DFT results

| formula | symmetry | system | method | result |
|---|---|---|---|---|
| Hf4Se7Te | Pm | substitutional Bi impurity at the Se site (Bi_{Se}) (site 1 of 7), 14.3% Bi doping | r2SCAN+D3(BJ) | a-axis length 6.528 Å; cell length b 3.742 Å; lattice constant c 13.10 Å; average nearest-neighbor distance at the 3-coordinate dopant site 3.054 Å; relative change in mean atomic volume 2.826 % |
| B2 IrAl | Pm-3m | (110) surface, 8.4 Å film | LDA | mean nearest-neighbour distance 2.531 Å; vertical distance between the film's topmost and bottommost nuclei 6.546 Å; shortest interatomic distance 2.488 Å |